Computed values

Within HSE06 hybrid DFT, Cs3Rh2O6 (R-3, #148) is found to have a calculated VBM–CBM gap of 0.43 eV.